First-principles data

r2SCAN run on FeMn3 in P4/mmm finished: CIE L* = 83, a* coordinate in CIELAB color space = -1, b* coordinate in CIELAB colour space = 9, chroma C* = 9